Simulation summary

Compound, Space group, System, Theory, Remark, Result
SnPbZrNbO₆, #44, +3% [100] uniaxial strain, DFT-r2SCAN, -, longest Sn–neighbour distance in the first coordination sphere 2.383 Å; average Poisson strain -1.180 %
Au2In6Sn, P-3m1, +2.4% biaxial strain in the (0001) plane, DFT-r2SCAN, doubtful, longest Sn–neighbour distance in the first coordination sphere 3.306 Å
WSnO₄ (tungsten tin oxide), #52, (010) in-plane biaxial strain of -1.2%, DFT-r2SCAN, -, longest Sn–neighbour distance in the first coordination sphere 2.362 Å; ε_⊥ (normal to the (010) plane) 0.656 %
columbite-type SnO₂, -, -0.75% [100] uniaxial strain, DFT-r2SCAN, -, longest Sn–neighbour distance in the first coordination sphere 2.105 Å; average Poisson strain 0.293 %
ordered Sn₁.₅Ge₁.₅N₄, #6, (100) in-plane biaxial strain of +1.5%, DFT-PBE, -, longest Sn–neighbour distance in the first coordination sphere 2.107 Å; ε_⊥ (normal to the (100) plane) -1.483 %
SnPbSSe, #6, -2.25% [010] uniaxial strain, rev-vdW-DF2, -, longest Sn–neighbour distance in the first coordination sphere 2.791 Å
Ag3Cu3Sn2, Pm, +3% biaxial strain in the (001) plane, DFT-PBEsol, -, longest Sn–neighbour distance in the first coordination sphere 3.076 Å; ε_⊥ (normal to the (001) plane) -2.369 %
ordered Sn₀.₃Ge₀.₃Si₀.₄, #44, +1.5% [010] uniaxial strain, DFT-PBE, -, longest Sn–neighbour distance in the first coordination sphere 2.808 Å; average Poisson strain -0.403 %
Ag5InSnSb, Pmm2, +3% biaxial strain in the (001) plane, DFT-PBEsol, doubtful, longest Sn–neighbour distance in the first coordination sphere 3.184 Å
ordered Sn₀.₅Ge₀.₅O₂, #31, -2% [100] uniaxial strain, DFT-PBEsol, -, longest Sn–neighbour distance in the first coordination sphere 2.089 Å; average Poisson strain 0.725 %
SnCSi₂O₈, #5, (010) in-plane biaxial strain of -1.5%, DFT-PBE, -, longest Sn–neighbour distance in the first coordination sphere 1.993 Å; ε_⊥ (normal to the (010) plane) 0.761 %
Sn3GeSi2N8, Imm2, -, DFT-PBEsol, -, longest Sn–neighbour distance in the first coordination sphere 2.151 Å
SnMoO₄ (tin molybdenum oxide), #65, (001) in-plane biaxial strain of +1%, DFT-PBE, -, longest Sn–neighbour distance in the first coordination sphere 2.133 Å; ε_⊥ (normal to the (001) plane) -0.671 %
ordered Sn₀.₅Ge₀.₅O, #36, under 1.5 GPa, rev-vdW-DF2, -, longest Sn–neighbour distance in the first coordination sphere 2.445 Å; volumetric change -4.614 %
ordered SnS₁.₂₅Se₀.₇₅, #8, -0.8% [100] uniaxial strain, DFT-PBEsol, -, longest Sn–neighbour distance in the first coordination sphere 2.709 Å; average Poisson strain 0.195 %
Sn3GeO8, C2/m, -1.5% uniaxial strain along [100], DFT-PBE, -, longest Sn–neighbour distance in the first coordination sphere 2.108 Å; average Poisson strain 0.510 %